Within rVV10, O_i^× in Se1 Te7 V3 W1 (Cm) (36-atom host supercell, chemical potentials taken from the elemental phases) (remark: doubtful: it relaxed to a cell whose proportions differ from the given one's by over 8%) is found to have a defect formation energy of -1.87 eV.
Within DFT (r2SCAN), Li_i^× in F6 Li2 V1 (P4_2/mnm) (36-atom host supercell, chemical potentials taken from the elemental phases) is found to have a defect formation energy of -3.14 eV.
Within DFT (PBEsol), Au_i^× in Au1 Bi1 In1 (P3m1) (36-atom host supercell, chemical potentials taken from the elemental phases) is found to have a defect formation energy of 0.66 eV.
V_Mg^× in In8 Mg2 Ni1 (P4/mmm) (33-atom host supercell, chemical potentials taken from the elemental phases) was studied in r2SCAN+rVV10 (remark: doubtful: it includes the strain energy of another functional's geometry), where its defect formation energy equals 0.28 eV.
Within SevenNet-l3i5 (machine-learned potential), Li_i^× in F6 K3 Zn1 (I4/m) (30-atom host supercell, chemical potentials taken from the elemental phases) is found to have a defect formation energy of -5.45 eV.
Sc_Ba^× (site 2 of 2) in Ba3 Bi2 O9 Sc1 (P-3m1) (30-atom host supercell, chemical potentials taken from the elemental phases) was studied in DFT (PBEsol), where its defect formation energy equals 0.71 eV.
V_Zr^× (site 2 of 2) in Al2 N8 Zn3 Zr3 (Cm) (32-atom host supercell, chemical potentials taken from the elemental phases) was studied in DFT (r2SCAN), where its defect formation energy equals 9.79 eV.
Within DFT (LDA), a neutral O vacancy (3-fold site) in MnPt3O6 (Cmmm) (30-atom cell, from the pure elements) (remark: not the ground state; doubtful: it includes the strain energy of another functional's geometry) is found to have a defect formation energy of 3.06 eV.
A neutral Se vacancy (site 2 of 4) in InGaSe2 (P3m1) (32-atom cell, from the pure elements) was studied in r2SCAN+D3(BJ), where its defect formation energy equals 2.38 eV.
A neutral Si-on-Co antisite in CoAlSi (P21/m) (36-atom cell, from the pure elements) was studied in r2SCAN+rVV10 (remark: doubtful: it includes the strain energy of another functional's geometry), where its defect formation energy equals 2.12 eV.
Within rVV10, Sn_S^× (next to 1 Pt and 2 Sn) in Pt1 S2 Sn1 Te2 (Pm) (24-atom host supercell, chemical potentials taken from the elemental phases) is found to have a defect formation energy of 0.72 eV.
Cu_Al^× (next to 2 Al, 4 Cu and 6 Ta) in Al4 Cu4 Ta3 W1 (Cm) (36-atom host supercell, chemical potentials taken from the elemental phases) was studied in PET-MAD-S 1.6 (machine-learned potential), where its defect formation energy equals 0.93 eV.